{"compound": "ZrPd2Mg", "space_group": "P63/mmc", "method": "PBEsol", "frequency of the lowest Γ-point optical mode (negative values denote imaginary frequencies) [cm^-1]": 67.97, "phonon-induced electrical resistivity parallel to the basal plane at 300 K [μΩ cm]": 28.01, "300 K lattice-scattering resistivity along c [μΩ cm]": 19.05, "electron-phonon mass enhancement parameter λ": 0.351, "mean free path of electrons at 300 K [nm]": 5.957}
{"compound": "cubic Ag1 Al1 Sn1", "space_group": "#216", "method": "r²SCAN", "frequency of the lowest Γ-point optical mode (negative values denote imaginary frequencies) [cm^-1]": 144.4, "mean free path of electrons at 300 K [nm]": 7.508}
{"compound": "rhombohedral As1 La2 Te1", "space_group": "#166", "method": "r²SCAN", "frequency of the lowest Γ-point optical mode (negative values denote imaginary frequencies) [cm^-1]": 97.48, "phonon-induced electrical resistivity parallel to the basal plane at 300 K [μΩ cm]": 26.32, "300 K lattice-scattering resistivity along c [μΩ cm]": 36.34, "electron-phonon mass enhancement parameter λ": 0.270, "mean free path of electrons at 300 K [nm]": 8.235}
{"compound": "zircon-type ScVO4", "space_group": "#141", "system": "under 4 GPa pressure", "method": "HISS", "frequency of the lowest Γ-point optical mode (negative values denote imaginary frequencies) [cm^-1]": 102.8}
{"compound": "γ-InSe", "space_group": "R3m", "method": "r2SCAN+D3(BJ)", "frequency of the lowest Γ-point optical mode (negative values denote imaginary frequencies) [cm^-1]": 40.55}
{"compound": "monoclinic Ga1 In3 N2 P1 Sb1", "space_group": "#8", "method": "r²SCAN", "frequency of the lowest Γ-point optical mode (negative values denote imaginary frequencies) [cm^-1]": 47.41}
{"compound": "NiAgIn", "space_group": "F-43m", "method": "HSE06", "frequency of the lowest Γ-point optical mode (negative values denote imaginary frequencies) [cm^-1]": 124.5}
{"compound": "Cu2HgSnTe4", "space_group": "I-42m", "method": "PET-OMAD-S (machine-learned potential)", "frequency of the lowest Γ-point optical mode (negative values denote imaginary frequencies) [cm^-1]": 32.07}
{"compound": "hexagonal diamond Si", "space_group": "P63/mmc", "system": "+0.5% uniaxial strain along [0001]", "method": "WC", "frequency of the lowest Γ-point optical mode (negative values denote imaginary frequencies) [cm^-1]": 93.80}
{"compound": "tetragonal Be1 Cu2 S4 Si1", "space_group": "#121", "system": "+1% isotropic strain within the (100) plane", "method": "r2SCAN+D4", "frequency of the lowest Γ-point optical mode (negative values denote imaginary frequencies) [cm^-1]": 110.0, "mean electronic dielectric constant ε∞": 6.598, "orientationally averaged refractive index in the long-wavelength limit": 2.569}
{"compound": "tetragonal scheelite BiVO4", "space_group": "#88", "system": "-3% isotropic strain within the (110) plane", "method": "r²SCAN", "frequency of the lowest Γ-point optical mode (negative values denote imaginary frequencies) [cm^-1]": 66.53, "mean electronic dielectric constant ε∞": 6.671, "orientationally averaged refractive index in the long-wavelength limit": 2.583, "experiment": "unstrained BiVO4 (phase not stated): refractive index = 2.45 (at 670 nm, mean index)"}
{"compound": "cubic Cd1 N1 Sc3", "space_group": "#221", "method": "optB88-vdW", "frequency of the lowest Γ-point optical mode (negative values denote imaginary frequencies) [cm^-1]": 133.4}